According to r2SCAN, tetragonal Cd2Hf3Ca3C2 (space group P-4m2, #115) (+1.5% isotropic strain within the (001) plane) has a strain normal to the (001) plane of -1.158 %.